DFT results

La5N4Cl (space group C2/m), (001) surface by r2SCAN+rVV10 → surface energy γ 0.72 J/m²
Ti3V (space group Cmcm) by r2SCAN, from the Fermi surface → average plasma frequency 3.08 eV
Hf3MoZn2 (space group Cmmm), (021) surface by DFT-r2SCAN → work function 3.82 eV
LuCu2 (space group I4/mmm) by DFT-r2SCAN → calculated density 10.23 g/cc, formation energy ΔE$_{cp}$ relative to the most competing phases 64 meV/atom, cohesive energy (E$_{coh}$) 4.23 eV/atom, electronic DOS g(E$_{F}$) 0.34 per eV per atom
orthorhombic NaBaSn$_{2}$ (space group Amm2) by r2SCAN+rVV10 → atomic volume 35.8 A^3/atom
triclinic magnesium metavanadate (MgV$_{2}$O$_{6}$) (space group P$\bar{1}$), gap: HSE06, wavelength: 225, period: 91, width: 27, height: 136 by Meep, on r2SCAN+U with the gap of HSE06 → wire-grid polarizer extinction ratio at 225 nm 34.9 dB, wire-grid polarizer transmittance at 225 nm 45 %
PbSb2O6 (space group P-31m), (0001) surface by DFT-r2SCAN → ionisation energy 5.95 eV
triclinic lithium cadmium borate (LiCdBO$_{3}$) (space group P$\bar{1}$) by r2SCANh → heat of formation -2.16 eV/atom
Tl5Hg2Te5 (space group C2/m), (100) surface by r2SCAN+rVV10 → work function 4.37 eV
hexagonal Hf$_{6}$CoBi$_{2}$ (space group P$\bar{6}$2m) by DFT-r2SCAN → bulk modulus K 122 GPa
orthorhombic germanium dioxide (GeO$_{2}$) (space group Fdd2), (111)-oriented surface by DFT-r2SCAN (remark: perhaps lowered by a distortion) → surface energy γ 0.24 J/m²
cubic Sn$_{4}$As$_{3}$ (space group I$\bar{4}$3d) by r2SCAN+rVV10 → heat of formation 0.08 eV/atom